DFT results

Crystal; Symmetry; System; Theory; Result
Ba2CdWO6; R-3; -; PBE0; computed band gap 5.44 eV
Ni₂YB₂; C2/c, monoclinic; spin polarisation off; r²SCAN; volume 12.0 Å³ per atom
NaAsF₆ (sodium hexafluoroarsenate); Fm-3m, cubic; -; r²SCAN; bulk modulus 26 GPa
alpha-CdSO4; Pmn21; -; G₀W₀@r2SCAN; "least direct gap by G0W0 from r2SCAN 6.75 eV; excess of the least direct gap over the band gap by G0W0 from r2SCAN 0.34 eV"
CrMn₂MgN₄; Pmn2₁, orthorhombic; -; r²SCAN; "density 4.30 g/cm³; energy above competing phases 149 meV/atom; cohesive energy 4.49 eV/atom"
NiAs-type titanium monoantimonide; -; -; GGA-PBEsol; "logarithmic mean energy of the phonons that couple 13.6 meV; product of λ and the phonons' mean square energy 123 meV²"
CoLi₂OS; Pmma, orthorhombic; -; r²SCAN; formation energy -1.34 eV per atom
ZrInSe₃; P-3m1, trigonal; -; HSE; computed least direct gap 1.58 eV